| Crystal | Symmetry | Method | Remark | ΔE_mix vs. P63/mmc BaO and P63/mmc MgO [meV/atom] |
|---|---|---|---|---|
| BaMgO₂ | Pmma | r²SCAN | doubtful: the cell and its end members may not have kept one structure | 552.0 |
| BaMg7O8 | P-6m2 | AM05 | doubtful: the cell and its end members may not have kept one structure | 217.5 |